Computed values

1. Sn2Au2SrBa (Imm2): PBEsol (remark: doubtful: the cell and its end members may not have kept one structure) enthalpy of mixing ΔH_mix from the P63/mmc end members BaAuSn and SrAuSn 15.77 meV/atom
2. Sn4Au4SrBa3 (C2/m): PET-MAD-S 1.6 (machine-learned potential) (remark: doubtful: the cell and its end members may not have kept one structure) enthalpy of mixing ΔH_mix from the P63/mmc end members BaAuSn and SrAuSn 3.373 meV/atom